* orthorhombic nickel monosilicide (NiSi) [No. 62], MnP prototype, b < a < c setting, [010] tensile loading, other stresses relaxed to zero: r2SCAN length of the most stretched Si–Si bond at 10% tensile strain 2.770 angstrom, length of the most stretched Si–Si bond at 12.5% tensile strain 2.804 angstrom, length of the most stretched Si–Si bond at 15% tensile strain 2.830 angstrom, length of the most stretched Si–Si bond at 15.8% tensile strain 2.835 angstrom, length of the most stretched Si–Si bond at 16.6% tensile strain 2.840 angstrom, length of the most stretched Si–Si bond at 17.5% tensile strain 2.844 angstrom